## PtPBr [P3m1], sheet, 5 layers
DFT (LDA) results
remark: doubtful: it includes the strain energy of another functional's geometry
cleavage energy: 0.17 J/m2